Computed values

When Fr2PdH6 (#225) (at a pressure of 2 GPa) is calculated with optB86b-vdW, the calculated direct band gap is 3.097 eV.